crystal  symmetry  theory  result
ordered Na0.5Li0.5ZnSb  P-4m2  r²SCAN+rVV10  formation energy from the elements -0.38 eV atom⁻¹
A15 Mo3Si  Pm-3n  linear response in LDA  max. Stoner factor 0.39